Computed values

CrB-type YSi, (001)-oriented surface, 22.8 Å film by HSE06 (remark: doubtful: it includes the strain energy of another functional's geometry) => surface energy 1.25 J m-2
NiAs-type MgSe in P63/mmc, neutral interstitial Se (Se_i), 36-atom cell by r²SCAN => theoretical maximum gap around the Fermi energy 2.946 eV, theoretical occupied-unoccupied gap 2.946 eV [experiment: undoped MgSe (zinc blende, F-43m): band gap = 4.05 eV (300 K)]
Ti2TaC2N in P-3m1, (10-10)-oriented surface, 8.0 Å film by r²SCAN => ⟨dNN⟩ 2.039 angstrom, film thickness (nucleus to nucleus) 6.878 angstrom, smallest interatomic separation 1.966 angstrom
Co2Ga3Sn in Fmm2 by AM05 (remark: doubtful: it includes the strain energy of another functional's geometry) => formation energy from the elements -0.23 eV atom⁻¹
PdNb2S6 in C2/m, Bi substituting for S (site 2 of 3), 1 in 18 by rev-vdW-DF2 => DOS within ~0.4 eV of EF 0.278 states/eV per atom
Al2AsN in Cm by PBE0 => theoretical electronic band gap 2.90 eV
AuInBi in P63mc by rMS-RPBEl => DOS within ~0.2 eV of EF 0.447 states/eV per atom
WHfTe2S2 in Cm by r2SCAN+rVV10 => mean bond length at the Te site for 3-fold coordination 2.891 angstrom, mean bond length at the S site for 3-fold coordination 2.434 angstrom
ScAgTe2 in P-3m1, (10-10)-oriented surface, 10.8 Å film by HISS+SOC => theoretical lowest direct bandgap 1.420 eV
SnBi11Se9O12 in Amm2 by mBEEF (remark: doubtful) => maximum local spin moment 0.000 μ_B
CaGeSeO6 in P312 by HSE06 (remark: doubtful) => harmonic average of the effective mass of holes over crystal directions 5.187 m_e
BaMgCuAs2 in I-4m2, neutral missing Cu atom (v_Cu), 25-atom cell, from the pure elements by r²SCAN => formation enthalpy 1.08 eV
CaPt7Sb2P2 in I4/mmm, neutral missing Sb atom (v_Sb), 24-atom cell by HSE06 (remark: doubtful: the average over energy may be far from the value at the Fermi level itself, and can even change the other way) => DOS within ~0.4 eV of EF 0.299 states/eV per atom
InSnSe3 in P-31m by r2SCAN+rVV10 => average volume per atom 27.8 Å^3/atom
Au6GeBi2 in P-3m1, (0001) surface, 5.8 Å film by r²SCAN => theoretical electronic band gap 0.00 eV
SrPS4 in P-1, (010) surface, 12.7 Å film by r2SCAN+rVV10 => electron affinity χ 4.14 eV